Computed values

Within LAK on r²SCAN geometries, a Ga atom (bonded to 4 O; 3.52 Å from the defect) at an O vacancy holding one H (charge +1; as H on metal; the missing O was bonded to 1 In, 1 Ga and 1 Zn; nearest metals Ga at 2.1 Å, Zn at 2.1 Å, In at 2.7 Å, Ga at 2.7 Å and Zn at 3.1 Å) in amorphous oxide with a metal composition of In:Ga:Zn = 1:4:1 (remark: such values missed their lab check; a learned potential made the glass) is found to have a quadrupole coupling C_Q of ⁷¹Ga of -17.2 MHz. Within LAK on r²SCAN geometries, a Ga atom (bonded to 5 O; 2.73 Å from the defect) at interstitial H (charge -1; as a hydroxyl; nearest metals Ga at 2.3 Å, Ga at 2.7 Å, Ga at 2.7 Å, Ga at 2.7 Å and In at 2.8 Å) in a-InGaO (In:Ga = 1:5) (remark: such values missed their lab check; a learned potential made the glass; metals trap two of the electrons, and in HSE06 such forms are almost never as stable as charge +1; includes a lasting rearrangement of the glass) is found to have a quadrupole coupling C_Q of ⁷¹Ga of -13.6 MHz.